Simulation summary

Q: What does DFT-PBEsol give for a 2D sheet of MoS₂Se₂W (in-plane strain: +0.8%, biaxial)?
A: The energy relative to the unstrained structure is 1.668 meV per atom and the mean normal membrane stress (tension positive) is 1.253 N/m.

Q: What does optB88-vdW give for ZrNb3C4 (R-3m) (+1% biaxial strain in the (0001) plane)?
A: The calculated bandgap is 0.00 eV.

Q: What does MACE-MPA-0 (machine-learned potential) give for CuO₂Pb (P4/mmm)?
A: The K0 is 103 GPa.

Task: estimate the DFT-PBEsol result for a 2D sheet of MoS₅SeW₂ (remark: doubtful).
Answer: electron affinity 3.84 eV

Q: What does hybrid DFT (HSE06) give for BiPSeTe₂ (R3m) (remark: doubtful: the gap is so narrow that the bands may be crossed or inverted)?
A: The calculated bandgap is 0.05 eV.

Task: estimate the DFT (LDA) result for ReS₂Se₂W (P6̄m2).
Answer: enthalpy of formation -0.51 eV atom⁻¹

Task: estimate the PBE+rVV10L result for GaIn₃SSe₃ (P3m1) ((0001) biaxial strain, ε = -2.4%).
Answer: me* 0.11 m_0

Q: What does DFT-PBEsol give for Ba₂HfO₆Zr (P4/mmm) (-1% [110] uniaxial strain)?
A: The softest optical mode frequency at q = 0 (negative if unstable) is 77.72 cm⁻¹, the average high-frequency dielectric constant is 4.832 and the static refractive index n(0) averaged over directions is 2.198.